Calculated properties

InGaZnO4 (space group R3m) doped with 1.4×10²¹ cm⁻³ As on 11.1% of the In sites, ordered uncharged dopants of point symmetry m, crystal with separate gallium and zinc layers, r2SCAN-optimized lattice of the undoped material, spin-orbit effects ignored by r²SCAN (remark: not checked against measurements; another form is close in energy, and other methods may prefer it; one dopant per cell can't show mixed charge states) → host-band free-carrier count per dopant 0.00
amorphous In-Ga-O with In:Ga = 2:1, O atom (neighbours Ga at 1.94 Å (which has 5 O), Ga at 2.09 Å (5 O), In at 2.17 Å (6 O), In at 2.22 Å (5 O)), melt-quench model no. 1, without defects, 1 eV smearing, energy calibration from the experimental ZnO peak position by r2SCAN with a full core hole (remark: not checked against measurements; a learned potential made the glass) → O K-edge XAS peak cross-section (1st of 3 peaks) 1.45 Mb, O K-edge absorption cross section at the 2nd of 3 peaks 0.71 Mb, peak absorption cross section σ_peak at the oxygen K edge (3rd peak out of 3) 0.76 Mb
the aqueous oxidation of the Si-Si bond of SiH2F-SiH3 (a cluster model of silicon) by H2O2 with HCl, 3 further explicit waters, etchant at 1 mol/L, its parts already together, one-step oxidation by ωB97M-V/SMD//B3LYP-D4 (remark: this method missed its lab check) → ΔG‡ at 25 °C (maximum rise in G from the reactants or any prior minimum) 93.5 kJ/mol, log10 of the per-bond transition state theory rate in s⁻¹ at 25 °C with 1 M preformed etchant complex -3.6
gas-phase protolysis SiCl(CH3)3 + CH3C(O)OH → SiCl(CH3)2(OC(CH3)(O)) + CH4 by ωB97M-V//ωB97X-D3(BJ) → transmission coefficient κ (Eckart tunneling, highest TS, 100 °C) 2.5, transmission coefficient κ (Eckart tunneling, highest TS, 200 °C) 1.7, transmission coefficient κ (Eckart tunneling, highest TS, 300 °C) 1.4, transmission coefficient κ (Eckart tunneling, highest TS, 400 °C) 1.3
hexagonal gallium nitride, pair made of substitutional As on the N site and substitutional F on the N site, total spin moment of 1 μB in the +1 charge state and 0 μB in the 0 charge state by HSE (remark: one charge is never the lowest (negative U)) → ΔQ in the one-dimensional configuration coordinate diagram (+1/0) 3.15 amu^½ Å, peak atomic displacement for the +1/0 charge-state pair 0.30 Å
surface reaction Ir(CH2CHCH2)(CO)3_ads → Ir(CH2CHCH)(CO)3_ads + H_ads on Ir(111) with 7.4 × 10¹⁴ cm⁻² of preadsorbed O, surface cell area 1.61 nm² by harmonic transition-state theory on optB88-vdW//rev-vdW-DF2 (remark: the same calculation in rev-vdW-DF2 missed its lab check on clean surfaces' barriers; a ligand is bound by another atom than usual; an adsorbed state may be short-lived; the barrier may be far too high, as the path may not begin at the reactant's lowest pose; may be too fast, as any rise to the separated fragments isn't counted) → decadic logarithm of the forward rate coefficient in s⁻¹ at 200 °C -0.6, decadic logarithm of the forward rate coefficient in s⁻¹ at 300 °C 1.9, decadic logarithm of the forward rate coefficient in s⁻¹ at 400 °C 3.6
cubic BAs [F-43m], vacancy of As, charge +1 by r²SCAN (remark: such values missed their lab check, which had only other elements; metastable, as the same atoms form a lower defect; the neighbour's shift is probably too high; one k-point can split like atoms by about 0.3 eV) → initial-state ΔEB(B 1s) w.r.t. perfect crystal (avg. of 3 atoms at r = 2.2 Å from defect center, lower-valued of 2 site types at this r) 0.81 eV
cubic Y2O3 [Ia-3], Ge on Y's site next to a vacancy of O, charge -2, spin 1/2, on the Y site with 6 O at a mean 2.28 Å, about C1 symmetry, nucleus: Y with 5 O at 2.23 to 2.29 Å, 3.24 Å from the atom with the most spin by PBEsol on HSE06 geometries → spin-up minus spin-down electron count in the atom's Voronoi cell 0.037 electrons
4H-silicon carbide, pair made of a native C interstitial and an interstitial O atom, 4H polytype, charge -2, C1 symmetry, atom: the defect's O, with 1 C and 3 Si as neighbours by r²SCAN → single-atom spring constant k_max along the stiffest direction with all other atoms clamped 35.8 eV/Å², middle eigenvalue of the on-site force-constant matrix with all other atoms held fixed 22.2 eV/Å², smallest eigenvalue of the on-site force-constant matrix with all other atoms held fixed 18.8 eV/Å²
gaseous Ni(EtCp)H, name: (ethylcyclopentadienyl)hydridonickel by G0W0@ωB97X-D3(BJ)//ωB97X-D3(BJ) (remark: not checked against measurements) → vertical ionization energy from occupied level 19 (counted from the HOMO, degenerate levels as one) 13.1 eV, vertical ionization energy from occupied level 20 (counted from the HOMO, degenerate levels as one) 13.3 eV, vertical ionization energy from occupied level 21 (counted from the HOMO, degenerate levels as one) 13.4 eV, vertical ionization energy from occupied level 22 (counted from the HOMO, degenerate levels as one) 13.8 eV, vertical ionization energy from occupied level 23 (counted from the HOMO, degenerate levels as one) 13.8 eV, vertical ionization energy from occupied level 24 (counted from the HOMO, degenerate levels as one) 13.9 eV
HF2⁻-induced Si–Si cleavage of SiH2(SiH3)-SiH3 in water (cluster model for Si), no further explicit waters, etchant at 1 mol/L, associative path by ωB97M-V/SMD//B3LYP-D4 (remark: this method missed its lab check; with so few waters the separated reactants lie too high, so the etchant seems too reactive) → electronic energy of the pre-reaction complex with respect to the separated reactants -14.2 kJ/mol, ΔE_elec of TS1 (Si-F formation) vs. separated reactants 35.6 kJ/mol, electronic energy of INT1 (adduct) relative to the isolated reactants 13.3 kJ/mol, electronic energy change from the separated reactants to the second transition state, in which the Si–Si bond is cleaved 36.5 kJ/mol, ΔE_elec of INT2 (bond broken, new group on the center) vs. separated reactants 35.5 kJ/mol, ΔE(TS3, H transfer) relative to isolated reactants 42.7 kJ/mol
clean β-Si3N4(0001) surface, F atom (bonded to Si of the surface) of reacted hexafluorobutadiene (split into C2F3 (on N and Si), C2F2 (on N and Si) and F (on Si)), surface coverage 0.67 nm⁻² by r2SCAN+rVV10 (remark: the surface is metastable, as it has a lower form; other products may be lower) → bond length between adsorbate F and surface Si 1.57 Å, height above the topmost non-hydrogen atom of the adsorbate-free surface 1.1 Å
La_Cu substitutional defect in amorphous Cu50Ta50, avg. over sites by PBEsol on r2SCAN geometries (remark: not checked against measurements; a learned potential made the glass; some hops differ from the host atom's; only 2 sites gave a value; sites were chosen for an easy hop of the host's atom) → attractive interaction energy with a neighbouring Cu vacancy (negative if repulsive) 1.08 eV
zinc-blende indium phosphide, pair made of substitutional O on the P site and substitutional O on the P site, charge 0, C2v symmetry, local vibrational mode: the 2nd highest of 5, shared by the defect's O and O by r²SCAN → ¹⁶O → ¹⁸O isotope shift of the harmonic frequency (both defect O atoms substituted) -20.3 cm⁻¹
polar orthorhombic ZrO2 with Ce substituting for 6.25% of the cations, biaxially strained (+1%) (111) film, single Zr30Ce2O64 SQS, coherent polarization reversal through the tetragonal structure by r²SCAN (remark: the same calculation in r2SCAN+rVV10 missed its lab check; real films switch at far lower fields) → Ec,int from the path's maximum slope, forward direction 8.2 MV/cm, intrinsic coercive field from the maximum slope of the switching path, backward 7.7 MV/cm
Si(100)-(2×1), with one H on each dimer atom, gain peak (mostly the twist of CH2 bonded to C and Si) in the infrared difference spectrum (after less before, reacting groups only, field normal to the surface, 20 cm-1 line width) of the step Si-H* + Si(nPr)Cl3 → Si-Si(nPr)Cl2* + HCl, 1.2 nm² cell by r2SCAN+rVV10 (remark: not checked against measurements; the product may have lower forms) → IR intensity gain per cell, expressed as a single line of equal peak height 1.0 km/mol